Computed values

Calculations on a neutral vacant Si site (Va_Si) (site 1 of 5) in Sn6GeSi5 (#1) (24-site supercell, all Δμ = 0 relative to the elemental phases) with r2SCAN (remark: doubtful) yield a formation energy of 1.10 eV.

Calculations on a (11-20)-oriented surface of Li2NbBiO6 (#148) (10.5 Å thick film) with LDA yield an electron affinity of 6.64 eV.

With LDA, we obtain for a 2D form of SnGeS4 (#88) (layer count 3) a cleavage energy of 0.23 J/m².

With PBEsol, we obtain for the (010) surface of RhCoPt2 (C2/m) (4.0 Å film) a surface energy of 2.45 J/m².